Relaxed structures from a DFT study of Ir on Mo's site at the ⟨100⟩ edge dislocation in Mo (Im-3m)

They can include metastable forms and reference structures, such as a clean host or a free molecule. Learned potentials proposed many of the starting structures, and made any amorphous part.

The defect in the dipole's cell (IrMo587), relaxed in PBEsol with the first 380 atoms held:
588
Lattice="33.1361 0 0 0.0801 30.9729 2.2131 0 0 8.8525" pbc="T T T"
Mo 2.434 0.115 2.214
Mo 15.677 0.063 2.215
Mo 5.752 0.269 2.214
Mo 12.323 0.321 2.215
Mo 9.05 0.395 2.215
Mo 17.471 2.063 2.214
Mo 3.99 2.324 2.214
Mo 14.122 2.3 2.215
Mo 7.349 2.524 2.214
Mo 10.694 2.629 2.215
Mo 15.973 4.303 2.215
Mo 5.458 4.538 2.214
Mo 12.685 4.525 2.216
Mo 8.857 4.796 2.215
Mo 11.289 6.626 2.218
Mo 14.548 6.554 2.215
Mo 6.757 6.777 2.215
Mo 13.34 8.846 2.216
Mo 7.712 9.121 2.216
Mo 10.466 9.086 2.216
Mo 14.979 11.032 2.215
Mo 12.019 11.245 2.215
Mo 6.087 11.284 2.215
Mo 9.059 11.44 2.216
Mo 16.539 13.212 2.215
Mo 13.554 13.409 2.215
Mo 4.524 13.46 2.214
Mo 7.526 13.598 2.215
Mo 10.556 13.59 2.215
Mo 18.055 15.391 2.215
Mo 2.993 15.645 2.214
Mo 15.066 15.583 2.214
Mo 6.005 15.781 2.215
Mo 9.036 15.83 2.215
Mo 12.066 15.757 2.214
Mo 19.566 17.566 2.213
Mo 1.456 17.835 2.215
Mo 16.581 17.763 2.214
Mo 13.58 17.935 2.214
Mo 4.477 17.969 2.215
Mo 10.555 18.044 2.214
Mo 7.514 18.054 2.215
Mo 24.062 19.534 2.213
Mo 21.101 19.73 2.213
Mo 27.034 19.691 2.214
Mo 18.141 19.942 2.214
Mo 30.007 19.87 2.215
Mo 33.016 20.023 2.215
Mo 15.141 20.119 2.214
Mo 2.918 20.157 2.215
Mo 12.102 20.246 2.214
Mo 5.977 20.26 2.215
Mo 9.043 20.297 2.214
Mo 22.655 21.888 2.212
Mo 25.409 21.853 2.213
Mo 28.334 22.049 2.214
Mo 19.781 22.128 2.212
Mo 31.36 22.201 2.214
Mo 1.3 22.333 2.214
Mo 16.776 22.287 2.213
Mo 4.4 22.446 2.214
Mo 13.705 22.431 2.213
Mo 7.506 22.517 2.214
Mo 10.61 22.515 2.213
Mo 26.363 24.197 2.214
Mo 21.832 24.349 2.211
Mo 18.573 24.421 2.213
Mo 29.548 24.352 2.214
Mo 32.73 24.48 2.214
Mo 2.761 24.602 2.214
Mo 15.397 24.58 2.213
Mo 5.925 24.702 2.214
Mo 9.081 24.747 2.214
Mo 12.236 24.702 2.214
Mo 24.264 26.178 2.214
Mo 20.435 26.449 2.213
Mo 27.663 26.436 2.214
Mo 30.955 26.588 2.214
Mo 1.064 26.721 2.214
Mo 17.148 26.671 2.214
Mo 4.29 26.847 2.214
Mo 13.915 26.841 2.214
Mo 7.504 26.938 2.214
Mo 10.705 26.945 2.214
Mo 22.427 28.345 2.214
Mo 25.771 28.451 2.214
Mo 29.13 28.65 2.214
Mo 18.998 28.674 2.214
Mo 32.45 28.802 2.214
Mo 2.599 28.945 2.214
Mo 15.65 28.911 2.214
Mo 5.874 29.08 2.214
Mo 12.366 29.101 2.214
Mo 9.124 29.161 2.214
Mo 20.797 30.653 2.214
Mo 17.444 30.911 2.214
Mo 4.091 0.192 4.427
Mo 13.983 0.196 4.428
Mo 7.407 0.346 4.428
Mo 10.68 0.395 4.428
Mo 15.801 2.174 4.428
Mo 5.661 2.414 4.427
Mo 12.339 2.514 4.428
Mo 9 2.595 4.428
Mo 14.342 4.405 4.428
Mo 7.144 4.661 4.428
Mo 10.455 4.899 4.429
Mo 16.128 6.475 4.428
Mo 12.932 6.615 4.43
Mo 5.148 6.69 4.428
Mo 8.415 6.878 4.427
Mo 14.824 8.769 4.429
Mo 11.86 8.926 4.429
Mo 6.259 9.002 4.428
Mo 9.098 9.301 4.43
Mo 16.474 10.94 4.428
Mo 13.495 11.123 4.428
Mo 4.602 11.191 4.428
Mo 7.555 11.398 4.428
Mo 10.557 11.389 4.429
Mo 15.046 13.31 4.428
Mo 6.022 13.54 4.428
Mo 12.062 13.508 4.428
Mo 9.043 13.622 4.428
Mo 16.56 15.487 4.427
Mo 4.498 15.715 4.428
Mo 13.567 15.676 4.427
Mo 7.518 15.821 4.428
Mo 10.553 15.811 4.428
Mo 21.059 17.467 4.427
Mo 18.075 17.664 4.427
Mo 33.089 17.759 4.428
Mo 2.965 17.906 4.428
Mo 15.084 17.856 4.427
Mo 5.994 18.022 4.428
Mo 12.071 18.002 4.427
Mo 9.035 18.062 4.428
Mo 22.563 19.585 4.426
Mo 25.565 19.577 4.427
Mo 28.519 19.783 4.427
Mo 19.626 19.851 4.427
Mo 31.508 19.949 4.428
Mo 16.647 20.034 4.427
Mo 1.396 20.094 4.428
Mo 4.446 20.214 4.428
Mo 13.624 20.189 4.427
Mo 7.51 20.289 4.427
Mo 10.575 20.283 4.427
Mo 24.022 21.673 4.425
Mo 21.261 22.048 4.425
Mo 26.861 21.973 4.427
Mo 29.839 22.131 4.427
Mo 18.297 22.206 4.426
Mo 32.895 22.269 4.428
Mo 2.85 22.392 4.428
Mo 15.249 22.365 4.427
Mo 5.954 22.488 4.427
Mo 9.06 22.527 4.427
Mo 12.161 22.481 4.427
Mo 24.705 24.096 4.428
Mo 27.972 24.284 4.427
Mo 20.189 24.36 4.425
Mo 31.15 24.417 4.427
Mo 1.182 24.542 4.427
Mo 16.993 24.499 4.427
Mo 13.82 24.648 4.426
Mo 4.346 24.657 4.427
Mo 7.506 24.734 4.427
Mo 10.661 24.736 4.427
Mo 22.665 26.076 4.426
Mo 25.977 26.314 4.427
Mo 29.329 26.518 4.427
Mo 18.779 26.569 4.427
Mo 32.583 26.655 4.427
Mo 2.68 26.786 4.427
Mo 15.537 26.76 4.427
Mo 5.898 26.898 4.427
Mo 12.31 26.905 4.427
Mo 9.107 26.956 4.427
Mo 24.12 28.38 4.427
Mo 20.781 28.46 4.426
Mo 27.459 28.56 4.428
Mo 30.798 28.727 4.428
Mo 17.319 28.801 4.427
Mo 0.96 28.874 4.427
Mo 4.24 29.016 4.427
Mo 14.005 29.014 4.428
Mo 7.503 29.132 4.427
Mo 10.745 29.151 4.428
Mo 19.138 30.778 4.427
Mo 2.434 0.115 6.641
Mo 15.677 0.063 6.641
Mo 5.753 0.269 6.64
Mo 12.323 0.321 6.641
Mo 9.05 0.395 6.641
Mo 17.471 2.063 6.641
Mo 3.99 2.324 6.64
Mo 14.122 2.3 6.641
Mo 7.349 2.524 6.641
Mo 10.694 2.629 6.641
Mo 15.973 4.303 6.641
Mo 5.458 4.538 6.64
Mo 12.685 4.525 6.642
Mo 8.857 4.797 6.641
Mo 11.289 6.626 6.643
Mo 14.548 6.554 6.642
Mo 6.757 6.777 6.641
Mo 13.34 8.846 6.643
Mo 7.712 9.121 6.642
Mo 10.466 9.086 6.643
Mo 14.979 11.032 6.641
Mo 12.019 11.245 6.641
Mo 6.087 11.284 6.641
Mo 9.059 11.44 6.642
Mo 16.539 13.212 6.641
Mo 13.554 13.409 6.641
Mo 4.524 13.46 6.64
Mo 7.526 13.598 6.641
Mo 10.556 13.59 6.641
Mo 18.055 15.391 6.641
Mo 2.993 15.645 6.641
Mo 15.066 15.583 6.64
Mo 6.005 15.781 6.641
Mo 9.036 15.83 6.641
Mo 12.066 15.757 6.641
Mo 19.566 17.566 6.64
Mo 1.456 17.835 6.641
Mo 16.581 17.763 6.64
Mo 13.58 17.935 6.64
Mo 4.477 17.969 6.641
Mo 10.555 18.044 6.64
Mo 7.514 18.054 6.641
Mo 24.062 19.534 6.639
Mo 21.101 19.73 6.64
Mo 27.034 19.691 6.64
Mo 18.141 19.942 6.64
Mo 30.007 19.87 6.641
Mo 33.016 20.023 6.641
Mo 15.141 20.119 6.64
Mo 2.918 20.157 6.641
Mo 12.102 20.246 6.64
Mo 5.977 20.26 6.641
Mo 9.043 20.297 6.64
Mo 22.655 21.888 6.638
Mo 25.409 21.853 6.639
Mo 28.334 22.049 6.641
Mo 19.781 22.128 6.638
Mo 31.36 22.201 6.641
Mo 1.3 22.333 6.641
Mo 16.776 22.287 6.639
Mo 4.4 22.446 6.641
Mo 13.705 22.431 6.64
Mo 7.506 22.517 6.64
Mo 10.61 22.515 6.64
Mo 26.363 24.197 6.64
Mo 21.832 24.348 6.638
Mo 18.573 24.421 6.639
Mo 29.548 24.352 6.64
Mo 32.73 24.48 6.64
Mo 2.761 24.602 6.641
Mo 15.397 24.58 6.64
Mo 5.925 24.702 6.64
Mo 9.081 24.747 6.64
Mo 12.236 24.702 6.64
Mo 24.264 26.178 6.64
Mo 20.435 26.449 6.639
Mo 27.662 26.436 6.641
Mo 30.955 26.588 6.64
Mo 1.064 26.721 6.64
Mo 17.148 26.671 6.64
Mo 4.29 26.847 6.64
Mo 13.915 26.841 6.64
Mo 7.504 26.938 6.64
Mo 10.705 26.945 6.64
Mo 22.427 28.345 6.64
Mo 25.771 28.451 6.64
Mo 29.13 28.65 6.641
Mo 18.998 28.674 6.64
Mo 32.45 28.802 6.641
Mo 2.599 28.945 6.64
Mo 15.65 28.911 6.64
Mo 5.874 29.08 6.64
Mo 12.366 29.101 6.641
Mo 9.124 29.161 6.64
Mo 20.797 30.653 6.64
Mo 17.444 30.911 6.64
Mo 4.091 0.192 8.854
Mo 13.983 0.196 8.854
Mo 7.407 0.346 8.854
Mo 10.68 0.395 8.855
Mo 15.801 2.174 8.855
Mo 5.661 2.414 8.854
Mo 12.339 2.514 8.855
Mo 9 2.595 8.855
Mo 14.341 4.405 8.855
Mo 7.144 4.661 8.855
Mo 10.456 4.897 8.856
Mo 16.128 6.475 8.855
Mo 12.932 6.615 8.857
Mo 5.148 6.69 8.855
Mo 8.415 6.878 8.854
Mo 14.824 8.769 8.856
Mo 11.86 8.926 8.856
Mo 6.259 9.002 8.855
Mo 9.098 9.301 8.856
Mo 16.474 10.94 8.855
Mo 13.495 11.123 8.855
Mo 4.602 11.192 8.854
Mo 7.555 11.398 8.854
Mo 10.557 11.389 8.855
Mo 15.046 13.31 8.855
Mo 6.022 13.54 8.855
Mo 12.062 13.508 8.855
Mo 9.043 13.622 8.855
Mo 16.56 15.487 8.854
Mo 4.498 15.715 8.855
Mo 13.567 15.676 8.854
Mo 7.518 15.821 8.855
Mo 10.553 15.811 8.854
Mo 21.059 17.467 8.853
Mo 18.075 17.664 8.854
Mo 33.089 17.759 8.855
Mo 2.965 17.906 8.854
Mo 15.084 17.856 8.854
Mo 5.994 18.022 8.855
Mo 12.071 18.002 8.854
Mo 9.035 18.062 8.854
Mo 22.563 19.585 8.853
Mo 25.565 19.577 8.854
Mo 28.519 19.783 8.854
Mo 19.626 19.851 8.853
Mo 31.508 19.949 8.854
Mo 16.647 20.034 8.854
Mo 1.396 20.094 8.855
Mo 4.446 20.214 8.854
Mo 13.624 20.189 8.854
Mo 7.51 20.289 8.854
Mo 10.575 20.283 8.854
Mo 24.022 21.673 8.852
Mo 21.261 22.048 8.852
Mo 26.862 21.973 8.853
Mo 29.839 22.131 8.854
Mo 18.297 22.206 8.853
Mo 32.895 22.269 8.854
Mo 2.85 22.392 8.854
Mo 15.249 22.365 8.853
Mo 5.954 22.488 8.854
Mo 9.06 22.527 8.854
Mo 12.161 22.481 8.854
Mo 24.705 24.096 8.854
Mo 27.972 24.284 8.854
Mo 20.189 24.36 8.852
Mo 31.15 24.417 8.854
Mo 1.182 24.542 8.854
Mo 16.992 24.499 8.854
Mo 13.82 24.648 8.853
Mo 4.346 24.657 8.854
Mo 7.506 24.734 8.854
Mo 10.661 24.736 8.853
Mo 22.666 26.076 8.853
Mo 25.977 26.314 8.854
Mo 29.329 26.518 8.854
Mo 18.779 26.569 8.853
Mo 32.583 26.655 8.854
Mo 2.68 26.786 8.854
Mo 15.537 26.76 8.854
Mo 5.898 26.898 8.854
Mo 12.31 26.905 8.854
Mo 9.107 26.956 8.854
Mo 24.121 28.38 8.854
Mo 20.781 28.46 8.853
Mo 27.459 28.56 8.855
Mo 30.798 28.727 8.854
Mo 17.319 28.801 8.854
Mo 0.96 28.874 8.854
Mo 4.24 29.016 8.854
Mo 14.005 29.014 8.854
Mo 7.503 29.132 8.854
Mo 10.745 29.151 8.854
Mo 19.138 30.778 8.854
Mo 23.997 1.813 2.213
Mo 20.754 1.872 2.214
Mo 27.247 1.899 2.212
Mo 30.521 2.028 2.213
Mo 0.671 2.171 2.214
Mo 22.417 4.031 2.215
Mo 25.618 4.039 2.215
Mo 19.206 4.133 2.215
Mo 28.83 4.129 2.214
Mo 32.056 4.255 2.214
Mo 2.166 4.387 2.215
Mo 24.041 6.228 2.219
Mo 20.885 6.273 2.216
Mo 27.197 6.305 2.25
Mo 17.725 6.395 2.215
Mo 30.359 6.372 2.217
Mo 0.39 6.495 2.216
Mo 3.572 6.623 2.215
Mo 19.417 8.543 2.216
Mo 22.515 8.46 2.217
Mo 25.597 8.457 2.181
Mo 28.739 8.526 2.181
Mo 31.816 8.642 2.216
Mo 16.345 8.687 2.217
Mo 1.759 8.773 2.215
Mo 4.786 8.926 2.216
Mo 21.02 10.728 2.216
Mo 24.082 10.678 2.217
Mo 27.143 10.682 2.242
Mo 30.199 10.817 2.216
Mo 17.981 10.855 2.215
Mo 0.103 10.951 2.216
Mo 3.112 11.104 2.214
Mo 22.568 12.928 2.214
Mo 25.609 12.919 2.215
Mo 19.541 13.039 2.215
Mo 28.642 13.003 2.215
Mo 31.662 13.137 2.214
Mo 1.531 13.295 2.214
Mo 24.084 15.145 2.213
Mo 21.054 15.218 2.214
Mo 27.115 15.191 2.212
Mo 30.127 15.33 2.214
Mo 33.128 15.487 2.215
Mo 22.565 17.384 2.213
Mo 25.595 17.375 2.214
Mo 28.596 17.514 2.215
Mo 31.589 17.68 2.214
Mo 24.073 30.581 2.214
Mo 27.368 30.707 2.215
Mo 30.685 30.859 2.214
Mo 0.777 0.038 4.427
Mo 22.376 1.824 4.428
Mo 25.619 1.845 4.428
Mo 19.115 1.961 4.427
Mo 28.879 1.96 4.428
Mo 32.16 2.101 4.428
Mo 2.322 2.247 4.427
Mo 24.005 4.005 4.428
Mo 20.81 4.068 4.428
Mo 27.223 4.079 4.428
Mo 17.584 4.215 4.428
Mo 30.45 4.177 4.428
Mo 0.539 4.319 4.428
Mo 3.791 4.457 4.427
Mo 22.463 6.239 4.429
Mo 25.595 6.21 4.429
Mo 19.302 6.327 4.429
Mo 28.8 6.283 4.428
Mo 31.936 6.432 4.428
Mo 1.969 6.559 4.428
Mo 20.981 8.493 4.429
Mo 24.115 8.451 4.429
Ir 27.166 8.475 4.427
Mo 17.877 8.609 4.428
Mo 30.217 8.58 4.428
Mo 0.204 8.705 4.428
Mo 3.275 8.845 4.428
Mo 22.55 10.692 4.428
Mo 25.595 10.716 4.428
Mo 19.498 10.784 4.428
Mo 28.687 10.787 4.428
Mo 31.719 10.881 4.427
Mo 1.611 11.024 4.428
Mo 24.079 12.925 4.427
Mo 21.048 12.973 4.428
Mo 27.127 12.954 4.427
Mo 18.036 13.117 4.428
Mo 30.162 13.083 4.428
Mo 0.033 13.216 4.427
Mo 3.028 13.377 4.427
Mo 22.568 15.163 4.427
Mo 25.604 15.152 4.427
Mo 19.553 15.298 4.428
Mo 28.621 15.258 4.427
Mo 31.628 15.407 4.428
Mo 1.493 15.566 4.427
Mo 24.077 17.353 4.427
Mo 27.098 17.433 4.427
Mo 30.093 17.596 4.428
Mo 22.441 30.579 4.427
Mo 25.715 30.629 4.428
Mo 29.028 30.783 4.428
Mo 32.342 30.936 4.427
Mo 23.997 1.813 6.643
Mo 20.754 1.872 6.641
Mo 27.247 1.9 6.644
Mo 30.521 2.028 6.642
Mo 0.672 2.171 6.641
Mo 22.417 4.031 6.642
Mo 25.618 4.038 6.642
Mo 19.207 4.133 6.641
Mo 28.829 4.129 6.642
Mo 32.056 4.255 6.641
Mo 2.166 4.387 6.641
Mo 24.04 6.228 6.639
Mo 20.885 6.273 6.64
Mo 27.197 6.305 6.607
Mo 17.725 6.395 6.642
Mo 30.359 6.372 6.638
Mo 0.39 6.494 6.64
Mo 3.572 6.623 6.641
Mo 19.417 8.543 6.641
Mo 22.515 8.46 6.641
Mo 31.817 8.642 6.64
Mo 16.345 8.687 6.641
Mo 1.759 8.773 6.64
Mo 4.787 8.926 6.639
Mo 21.019 10.728 6.64
Mo 24.081 10.678 6.639
Mo 27.143 10.682 6.612
Mo 30.198 10.817 6.639
Mo 17.981 10.855 6.642
Mo 0.102 10.951 6.639
Mo 3.112 11.104 6.641
Mo 22.568 12.928 6.641
Mo 25.609 12.919 6.64
Mo 19.541 13.039 6.641
Mo 28.642 13.002 6.64
Mo 31.662 13.137 6.641
Mo 1.531 13.295 6.641
Mo 24.084 15.145 6.641
Mo 21.054 15.218 6.641
Mo 27.115 15.191 6.642
Mo 30.127 15.33 6.641
Mo 33.128 15.487 6.641
Mo 22.565 17.384 6.64
Mo 25.595 17.375 6.64
Mo 28.596 17.514 6.641
Mo 31.589 17.679 6.641
Mo 24.071 30.579 6.641
Mo 27.368 30.706 6.641
Mo 30.687 30.858 6.641
Mo 25.598 8.457 6.676
Mo 28.739 8.526 6.676
Mo 0.777 0.038 8.854
Mo 22.375 1.824 8.854
Mo 25.618 1.844 8.854
Mo 19.115 1.961 8.854
Mo 28.88 1.96 8.854
Mo 32.161 2.101 8.854
Mo 2.323 2.247 8.853
Mo 24.014 4.019 8.855
Mo 20.81 4.069 8.854
Mo 27.223 4.102 8.854
Mo 17.583 4.214 8.854
Mo 30.44 4.189 8.854
Mo 0.539 4.319 8.854
Mo 3.792 4.456 8.854
Mo 22.462 6.24 8.855
Mo 25.617 6.243 8.855
Mo 19.302 6.326 8.855
Mo 28.773 6.317 8.855
Mo 31.936 6.433 8.855
Mo 1.969 6.558 8.854
Mo 24.045 8.448 8.856
Mo 20.956 8.493 8.855
Mo 27.167 8.484 8.855
Mo 17.872 8.609 8.855
Mo 30.287 8.583 8.854
Mo 0.229 8.706 8.854
Mo 3.281 8.844 8.854
Mo 22.549 10.691 8.855
Mo 25.613 10.684 8.854
Mo 19.498 10.786 8.855
Mo 28.673 10.757 8.854
Mo 31.721 10.88 8.854
Mo 1.611 11.026 8.854
Mo 24.087 12.912 8.854
Mo 27.127 12.93 8.853
Mo 21.05 12.973 8.854
Mo 18.036 13.118 8.854
Mo 30.154 13.068 8.854
Mo 33.167 13.216 8.854
Mo 3.027 13.378 8.853
Mo 22.568 15.163 8.854
Mo 25.604 15.151 8.853
Mo 19.553 15.299 8.854
Mo 28.621 15.257 8.854
Mo 31.628 15.408 8.854
Mo 1.492 15.567 8.854
Mo 24.078 17.351 8.853
Mo 27.098 17.433 8.853
Mo 30.092 17.595 8.855
Mo 22.441 30.579 8.854
Mo 25.715 30.629 8.854
Mo 29.028 30.783 8.854
Mo 32.342 30.936 8.854

The defect in the perfect supercell (IrMo251), relaxed in PBEsol with the first 46 atoms held:
252
Lattice="21.9088 0 0 10.9544 19.9182 0 0 0 8.8525" pbc="T T T"
Mo 10.954 2.213 0
Mo 10.954 6.639 0
Mo 6.26 8.853 0
Mo 9.39 8.853 0
Mo 12.519 8.853 0
Mo 15.649 8.853 0
Mo 20.344 11.066 0
Mo 23.474 11.066 0
Mo 21.909 13.279 0
Mo 21.909 17.705 0
Mo 10.954 0 2.213
Mo 10.954 4.426 2.213
Mo 9.39 6.639 2.213
Mo 12.519 6.639 2.213
Mo 7.825 8.853 2.213
Mo 10.954 8.853 2.213
Mo 14.084 8.853 2.213
Mo 18.779 11.066 2.213
Mo 21.909 11.066 2.213
Mo 25.039 11.066 2.213
Mo 20.344 13.279 2.213
Mo 23.474 13.279 2.213
Mo 21.909 15.492 2.213
Mo 10.954 2.213 4.426
Mo 10.954 6.639 4.426
Mo 6.26 8.853 4.426
Mo 9.39 8.853 4.426
Mo 12.519 8.853 4.426
Mo 15.649 8.853 4.426
Mo 20.344 11.066 4.426
Mo 23.474 11.066 4.426
Mo 21.909 13.279 4.426
Mo 21.909 17.705 4.426
Mo 10.954 0 6.639
Mo 10.954 4.426 6.639
Mo 9.39 6.639 6.639
Mo 12.519 6.639 6.639
Mo 7.825 8.853 6.639
Mo 10.954 8.853 6.639
Mo 14.084 8.853 6.639
Mo 18.779 11.066 6.639
Mo 21.909 11.066 6.639
Mo 25.039 11.066 6.639
Mo 20.344 13.279 6.639
Mo 23.474 13.279 6.639
Mo 21.909 15.492 6.639
Ir -0.001 0 -0.001
Mo 3.08 0.002 0
Mo 6.241 0 0
Mo 9.386 0 0
Mo 12.522 0 0
Mo 15.667 0 0
Mo 18.828 -0.001 0
Mo 1.587 2.245 0.001
Mo 4.693 2.214 0
Mo 7.824 2.212 0
Mo 14.085 2.211 0
Mo 17.217 2.212 0
Mo 20.323 2.242 0
Mo 3.137 4.439 0
Mo 6.261 4.428 0.001
Mo 9.39 4.426 0
Mo 12.519 4.426 0
Mo 15.648 4.427 0
Mo 18.771 4.44 0
Mo 21.909 4.423 0
Mo 4.694 6.64 0
Mo 7.825 6.639 0
Mo 14.084 6.639 -0.001
Mo 17.214 6.639 0
Mo 20.345 6.637 0
Mo 23.472 6.637 0
Mo 18.779 8.854 0
Mo 21.909 8.852 0
Mo 25.039 8.853 0
Mo 7.825 11.066 0
Mo 10.954 11.067 0
Mo 14.084 11.066 0
Mo 17.213 11.066 0
Mo 26.604 11.068 0
Mo 9.392 13.283 0
Mo 12.518 13.283 0
Mo 15.649 13.28 -0.001
Mo 18.779 13.279 0
Mo 25.039 13.279 0
Mo 28.169 13.28 -0.001
Mo 10.954 15.496 0
Mo 14.092 15.48 -0.001
Mo 17.215 15.492 0
Mo 20.344 15.493 0
Mo 23.474 15.493 0
Mo 29.726 15.48 0
Mo 12.541 17.677 0
Mo 15.646 17.707 0
Mo 18.779 17.707 0
Mo 25.039 17.707 0
Mo 28.17 17.706 0
Mo 31.277 17.674 -0.001
Mo 1.585 0.001 2.245
Mo 4.692 0.001 2.211
Mo 7.824 0.001 2.212
Mo 14.085 0 2.213
Mo 17.217 0 2.213
Mo 20.323 0.001 2.247
Mo 3.129 2.214 2.211
Mo 6.259 2.213 2.212
Mo 9.389 2.213 2.213
Mo 12.52 2.213 2.213
Mo 15.649 2.214 2.212
Mo 18.781 2.214 2.211
Mo 21.91 2.178 2.179
Mo 4.694 4.425 2.214
Mo 7.824 4.426 2.213
Mo 14.085 4.426 2.212
Mo 17.215 4.425 2.213
Mo 20.345 4.424 2.214
Mo 23.472 4.425 2.214
Mo 6.261 6.641 2.213
Mo 15.648 6.641 2.213
Mo 18.779 6.641 2.214
Mo 21.909 6.636 2.215
Mo 25.039 6.64 2.214
Mo 17.215 8.852 2.213
Mo 20.345 8.851 2.212
Mo 23.474 8.852 2.213
Mo 26.603 8.854 2.214
Mo 6.26 11.066 2.213
Mo 9.39 11.068 2.213
Mo 12.518 11.068 2.213
Mo 15.648 11.067 2.214
Mo 7.825 13.28 2.214
Mo 10.955 13.283 2.216
Mo 14.085 13.279 2.213
Mo 17.215 13.278 2.213
Mo 26.603 13.279 2.213
Mo 9.391 15.495 2.214
Mo 12.517 15.497 2.214
Mo 15.647 15.494 2.213
Mo 18.779 15.493 2.213
Mo 25.039 15.492 2.212
Mo 28.169 15.494 2.213
Mo 10.953 17.742 2.179
Mo 14.083 17.706 2.21
Mo 17.214 17.706 2.212
Mo 20.343 17.705 2.213
Mo 23.474 17.706 2.214
Mo 26.604 17.706 2.212
Mo 29.735 17.706 2.21
Mo 0 0.001 4.426
Mo 3.147 0 4.425
Mo 6.263 0 4.426
Mo 9.39 0 4.426
Mo 12.519 0.001 4.426
Mo 15.645 0.001 4.426
Mo 18.762 0.001 4.427
Mo 1.564 2.211 4.426
Mo 4.692 2.213 4.426
Mo 7.823 2.213 4.427
Mo 14.085 2.213 4.426
Mo 17.217 2.213 4.427
Mo 20.346 2.212 4.426
Mo 3.129 4.426 4.426
Mo 6.26 4.428 4.426
Mo 9.39 4.427 4.426
Mo 12.519 4.427 4.426
Mo 15.648 4.428 4.426
Mo 18.78 4.426 4.426
Mo 21.909 4.402 4.426
Mo 4.695 6.64 4.426
Mo 7.825 6.64 4.426
Mo 14.084 6.64 4.426
Mo 17.215 6.639 4.426
Mo 20.345 6.637 4.426
Mo 23.473 6.638 4.426
Mo 18.779 8.852 4.426
Mo 21.908 8.852 4.426
Mo 25.038 8.852 4.426
Mo 7.826 11.068 4.426
Mo 10.955 11.067 4.426
Mo 14.083 11.067 4.426
Mo 17.213 11.067 4.426
Mo 26.605 11.068 4.426
Mo 9.391 13.281 4.426
Mo 12.518 13.282 4.426
Mo 15.648 13.281 4.426
Mo 18.779 13.279 4.426
Mo 25.038 13.279 4.426
Mo 28.169 13.28 4.426
Mo 10.954 15.518 4.426
Mo 14.083 15.493 4.426
Mo 17.215 15.491 4.426
Mo 20.344 15.492 4.426
Mo 23.473 15.491 4.426
Mo 26.603 15.492 4.427
Mo 29.735 15.493 4.426
Mo 12.517 17.708 4.426
Mo 15.646 17.706 4.426
Mo 18.778 17.706 4.426
Mo 25.04 17.705 4.425
Mo 28.171 17.706 4.426
Mo 31.299 17.708 4.426
Mo 1.586 0 6.606
Mo 4.692 0.001 6.639
Mo 7.823 0.001 6.639
Mo 14.085 0 6.64
Mo 17.216 0 6.641
Mo 20.323 0.001 6.606
Mo 3.128 2.214 6.642
Mo 6.259 2.213 6.641
Mo 9.389 2.213 6.639
Mo 12.52 2.213 6.639
Mo 15.649 2.213 6.64
Mo 18.781 2.213 6.642
Mo 4.694 4.425 6.639
Mo 7.824 4.426 6.64
Mo 14.085 4.426 6.639
Mo 17.216 4.425 6.639
Mo 20.346 4.423 6.638
Mo 23.472 4.425 6.638
Mo 6.26 6.641 6.639
Mo 15.648 6.641 6.639
Mo 18.778 6.641 6.639
Mo 21.908 6.636 6.636
Mo 25.038 6.64 6.638
Mo 17.214 8.852 6.638
Mo 20.345 8.851 6.639
Mo 23.473 8.852 6.639
Mo 26.603 8.853 6.639
Mo 6.261 11.066 6.639
Mo 9.39 11.068 6.64
Mo 12.519 11.068 6.64
Mo 15.648 11.067 6.639
Mo 7.825 13.279 6.638
Mo 10.955 13.283 6.637
Mo 14.084 13.279 6.638
Mo 17.215 13.278 6.639
Mo 26.603 13.278 6.639
Mo 9.391 15.495 6.638
Mo 12.518 15.496 6.638
Mo 15.648 15.494 6.639
Mo 18.778 15.492 6.64
Mo 25.039 15.492 6.639
Mo 28.17 15.494 6.638
Mo 14.082 17.706 6.641
Mo 17.214 17.705 6.64
Mo 20.343 17.705 6.639
Mo 23.474 17.706 6.639
Mo 26.604 17.706 6.641
Mo 29.734 17.705 6.641
Mo 21.91 2.178 6.673
Mo 10.953 17.742 6.673
Mo 26.602 15.492 8.852
